Simulation summary

- acetylacetone (enol) adsorbed on α-cristobalite SiO2(101) with 4.9 Si-CH3 per nm², 0.61 intact molecules per nm²: r2SCAN+rVV10 (remark: not checked against measurements; at best metastable, as a reacted form is lower in r2SCAN+rVV10) E_ads (negative for stable adsorption) -0.42 eV
- SiH2(NHtBu)2 adsorbed on amorphous Al2O3 with 7.2 OH per nm², coverage 0.45 per nm², intact: ωB97M-V//r2SCAN+rVV10 (remark: not checked against measurements; one small patch, and a learned potential made the glass; the surface is metastable, as it has a lower form) E_ads (negative for stable adsorption) -1.22 eV
- Si(CH₃)₃(N(C(CH₃)(NCH₃))(CH₃)) surface species on the Ru (0001) facet: RPBE//rev-vdW-DF2 (remark: the same calculation in rev-vdW-DF2 missed its lab check) adsorption energy (negative values indicate binding) 0.62 eV, formation energy referenced to gas-phase CH₄, NH₃, SiH₄ and H₂ 7.02 eV
- SiH₃F on Mo(110): RPBE//rev-vdW-DF2 (remark: the same calculation in rev-vdW-DF2 missed its lab check) adsorption energy (negative values indicate binding) -1.87 eV, E_form (ref. HF(g), SiH₄(g), H₂(g)) -2.84 eV
- Si(100)-(2×1) with one H on each dimer atom and adsorbed TaCl₅, 0.85 intact molecules per nm²: RPBE-D3//r2SCAN+rVV10 (remark: not checked against measurements) E_ads (negative for stable adsorption) -0.71 eV
- BuSH adsorbed on amorphous HfO2 with 6.7 OH per nm², 0.84 intact molecules per nm²: RPBE-D3//r2SCAN+rVV10 (remark: not checked against measurements; one small patch, and a learned potential made the glass) E_ads (negative for stable adsorption) -1.03 eV
- Hf(NEt2)4 adsorbed on bare W(110), 0.67 intact molecules per nm²: r2SCAN+rVV10 (remark: this method missed its lab check) E_ads (negative for stable adsorption) -3.18 eV
- atomic H adsorbed on β-Si3N4(0001) with 6.0 Si-H and 6.0 NH per nm², areal density of adsorbates: 0.67 nm⁻²: ωB97M-V//r2SCAN+rVV10 (remark: not checked against measurements) E_ads (negative for stable adsorption) 0.03 eV, adsorption energy E_ads, with ½ E(H₂) as the adsorbate reference 2.39 eV